Computed values

Calculations on PH$_3$ bound to the silicon-terminated (10$\bar{1}$1) face of hexagonal-phase MoSi$_2$ with rev-vdW-DF2 yield a change in zero-point energy upon adsorption of 0.11 eV, a net Bader charge of the adsorbate of -0.01 e, a ΔΦ (after minus before adsorption) at one adsorbate per 1.07 nm² of -0.43 eV and a highest adsorbate normal-mode frequency (harmonic approximation) of 2322 1/cm.
With rev-vdW-DF2, we obtain for cyclo[C(CH3)CH2CH2CH2CH] adsorbed on Si-terminated HfSi(210) (axes b < c < a) a change in zero-point energy upon adsorption of 0.01 eV, a net Bader charge of the adsorbate of -0.09 e, a ΔΦ (after minus before adsorption) at one adsorbate per 1.07 nm² of -0.73 eV and a highest adsorbate normal-mode frequency (harmonic approximation) of 3063 1/cm.